First-principles data

| Compound | Symmetry | System | Theory | Unit-cell parameter a [angstrom] | c-axis length [angstrom] | Mean distance between the dopant and its 3 nearest neighbours [angstrom] | Relative change in volume per atom [%] |
|---|---|---|---|---|---|---|---|
| Nb$_{2}$C | #164 | substitutional yttrium impurity at the niobium site (Y$_{\mathrm{Nb}}$), substituted fraction x = 1/18 | DFT (r2SCAN) | 3.155 | 5.015 | 2.379 | 2.076 |